Calculated properties

| formula | space group | case | method | remark | result |
|---|---|---|---|---|---|
| cubic Ni3PdIn4 | #229 | - | SCAN | - | density of states within about 0.4 eV of the Fermi energy 0.450 states/eV per atom |
| tetragonal MnCu | #123 | - | HISS | - | density of states within about 0.4 eV of the Fermi energy 0.266 states/eV per atom; maximum phonon frequency at Γ (simulation cell) 229.6 1/cm; maximum site-projected spin moment 4.550 μB |
| cubic molybdenum diarsenide | #205 | - | DFT (LDA) | - | density of states within about 0.4 eV of the Fermi energy 0.980 states/eV per atom; spin polarisation near the Fermi level 25.57 %; maximum site-projected spin moment 1.290 μB |
| TaSe2 | P-6m2 | -3% biaxial strain in the (0001) plane | DFT (r2SCAN) | - | density of states within about 0.4 eV of the Fermi energy 0.611 states/eV per atom |
| tetragonal FeSnSi | #139 | - | DFT-PBEsol | - | density of states within about 0.4 eV of the Fermi energy 0.566 states/eV per atom; spin polarisation near the Fermi level 19.61 %; G_H 86.80 GPa; Hill Young's modulus E_H 214.6 GPa; maximum phonon frequency at Γ (simulation cell) 415.4 1/cm; maximum site-projected spin moment 0.252 μB |
| monoclinic Hg3Ga3SbAs2Te3 | #8 | - | mBEEF | - | density of states within about 0.4 eV of the Fermi energy 0.072 states/eV per atom |
| SrLaPd2As2 | C2/m | - | r2SCAN+SOC | - | density of states within about 0.4 eV of the Fermi energy 0.303 states/eV per atom |
| tetragonal ZrMo5C6 | #123 | - | rMS-RPBEl | - | density of states within about 0.4 eV of the Fermi energy 0.552 states/eV per atom |
| orthorhombic BaRuIrGe2 | #22 | - | r2SCAN-L | - | density of states within about 0.4 eV of the Fermi energy 0.393 states/eV per atom |
| tetragonal CuZnAl4 | #141 | - | DFT-PBEsol | - | density of states within about 0.4 eV of the Fermi energy 0.271 states/eV per atom; G_H 51.60 GPa; Hill Young's modulus E_H 129.5 GPa; stiffness matrix element C11 136.3 GPa; stiffness matrix element C12 59.29 GPa; stiffness matrix element C13 66.10 GPa |
| rock-salt AlP | Fm-3m | - | DFT-PBEsol | doubtful | density of states within about 0.4 eV of the Fermi energy 0.302 states/eV per atom |
| Ir2CdAl | Cmmm | - | DFT-PBEsol | - | density of states within about 0.4 eV of the Fermi energy 0.463 states/eV per atom |
| La10CuAu | I4/mmm | - | PBEsol+SOC | - | density of states within about 0.4 eV of the Fermi energy 1.461 states/eV per atom |
| monoclinic CoNi2Si3P6 | #5 | - | DFT (r2SCAN) | - | density of states within about 0.4 eV of the Fermi energy 0.439 states/eV per atom; maximum phonon frequency at Γ (simulation cell) 524.0 1/cm; alloy formation enthalpy from the P-4m2 parent compounds NiSiP2 and CoSiP2 2.021 meV atom⁻¹ |
| tetragonal HfTiTa2Ge2 | #99 | - | HISS | - | density of states within about 0.4 eV of the Fermi energy 0.347 states/eV per atom; alloy formation enthalpy from the P4/nmm parent compounds HfTaGe and TiTaGe 10.93 meV atom⁻¹ |
| tetragonal TaNb2C3 | #129 | - | DFT-PBEsol | - | density of states within about 0.4 eV of the Fermi energy 0.338 states/eV per atom; G_H 214.0 GPa; Hill Young's modulus E_H 527.4 GPa; stiffness matrix element C11 605.2 GPa; stiffness matrix element C12 260.6 GPa; stiffness matrix element C13 128.4 GPa |
| orthorhombic HfMoZrCN2 | #63 | - | rSCAN | - | density of states within about 0.4 eV of the Fermi energy 0.532 states/eV per atom |
| orthorhombic BaCaV2Ni2Sb4 | #21 | - | mBEEF | - | density of states within about 0.4 eV of the Fermi energy 0.545 states/eV per atom; spin polarisation near the Fermi level 8.96 %; maximum site-projected spin moment 2.210 μB |
| MgMn2Zn4O7 | R3m | on the lattice of MgCd2Zn4O7 | SOGGA | - | density of states within about 0.4 eV of the Fermi energy 0.098 states/eV per atom; spin polarisation near the Fermi level 81.54 %; maximum site-projected spin moment 4.339 μB |
| hexagonal CaNbB4 | #191 | - | DFT-PBEsol | - | density of states within about 0.4 eV of the Fermi energy 0.281 states/eV per atom |
| monoclinic VRh | #10 | - | hybrid DFT (HSE06) | - | density of states within about 0.4 eV of the Fermi energy 0.480 states/eV per atom |
| orthorhombic Li2CaMg3Au6 | #65 | - | DFT (LDA) | - | density of states within about 0.4 eV of the Fermi energy 0.321 states/eV per atom |
| Ca2PtAu5Al4 | Cmmm | - | DFT (r2SCAN) | doubtful | density of states within about 0.4 eV of the Fermi energy 0.400 states/eV per atom |
| tetragonal IrRhPt10 | #139 | -1.5% biaxial strain in the (001) plane | DFT (r2SCAN) | - | density of states within about 0.4 eV of the Fermi energy 1.413 states/eV per atom; elastic strain energy 7.170 meV atom⁻¹; mean in-plane stress σ_∥ (positive = tensile) -5.298 GPa |